DFT results

derived from Berry phases for the Born charges (r2SCAN+U) gives TaWO5 (space group C2/c) a maximum principal-axis Born charge Z* for W of 10.08 e.